Compound; Space group; System; Method; Result
Ho2C2Te; C2/m; temperature: 300; Boltzmann equation in r2SCAN; "mean width of the phonons, as a share of their frequency, in r2SCAN at 300 K 1.6 %; share of the lattice thermal conductivity that is tunnelling between modes at 300 K by the Boltzmann equation in r2SCAN 1.00 %"
Li2Ga7; Cm; -; Boltzmann equation in r2SCAN; mean width of the phonons, as a share of their frequency, in r2SCAN at 300 K 10.2 %
Sc2GeS; I4_1/amd; temperature: 300; Boltzmann equation in r2SCAN; "mean width of the phonons, as a share of their frequency, in r2SCAN at 300 K 0.5 %; share of the lattice thermal conductivity that is tunnelling between modes at 300 K by the Boltzmann equation in r2SCAN 2.19 %"